HfWSi2C4 (P3m1); PBEsol; density of states within about 0.4 eV of the Fermi level: 0.355 states/eV per atom
Zr3SiO (Cmcm); r2SCAN+rVV10; density of states within about 0.4 eV of the Fermi level: 0.382 states/eV per atom
Y4As3Te (P63/mmc), neutral As vacancy (site 2 of 2), 48-atom cell; rev-vdW-DF2; density of states within about 0.4 eV of the Fermi level: 0.310 states/eV per atom
NbTa2CN2 (P3m1, #156), phosphorus substituting for nitrogen (P_N) (next to 6 Ta), 1 in 8; HSE06; density of states within about 0.4 eV of the Fermi level: 0.338 states/eV per atom
Y8Sb3PTe4 (R-3m, #166); r2SCAN+D3(BJ)+SOC; density of states within about 0.4 eV of the Fermi level: 0.389 states/eV per atom
SrNi4O8 (strontium nickel oxide) (R-3m, #166); r2SCAN; density of states within about 0.4 eV of the Fermi level: 0.354 states/eV per atom; spin polarisation near the Fermi level: 12.73 %; largest spin moment on one atom: 1.670 μB
Sr2MgCu3As4 (strontium magnesium copper arsenide) (P-4m2, #115); r2SCAN+SOC; density of states within about 0.4 eV of the Fermi level: 0.151 states/eV per atom
Ti3MoSi4 (titanium molybdenum silicide) (Cmc2_1, #36); HSE06; density of states within about 0.4 eV of the Fermi level: 0.456 states/eV per atom
HfAs (hafnium arsenide) (Cmcm, #63); MS0; density of states within about 0.4 eV of the Fermi level: 0.425 states/eV per atom
Ca-Au-Al compound CaAuAl (P4/nmm, #129), indium substituting for aluminum (In_Al), 1 in 8; PBEsol; density of states within about 0.4 eV of the Fermi level: 0.462 states/eV per atom
delta-Al3Pd2, antimony substituting for palladium (Sb_Pd), 1 in 12; optPBE-vdW; density of states within about 0.4 eV of the Fermi level: 0.248 states/eV per atom
Ru-Rh-Ni compound Ru4Rh3Ni (P-6m2, #187); vdW-DF3-opt1; density of states within about 0.4 eV of the Fermi level: 1.204 states/eV per atom
Ge2C (P2_1, #4), neutral germanium vacancy (V_Ge) (next to 2 C), 24-atom cell; PBEsol; density of states within about 0.4 eV of the Fermi level: 0.213 states/eV per atom
ordered Y2Co2In0.5Ga0.5 (C2, #5); MS-B86bl; density of states within about 0.4 eV of the Fermi level: 0.764 states/eV per atom; spin polarisation near the Fermi level: -12.83 %; largest spin moment on one atom: 0.709 μB
Au-In compound Au5In (P4/mmm, #123), gallium substituting for indium (Ga_In), 1 in 4; HSE06; density of states within about 0.4 eV of the Fermi level: 0.279 states/eV per atom
Sr4Au3Bi (I4/mmm), neutral Sr vacancy, 32-atom cell; PBEsol; density of states within about 0.4 eV of the Fermi level: 0.451 states/eV per atom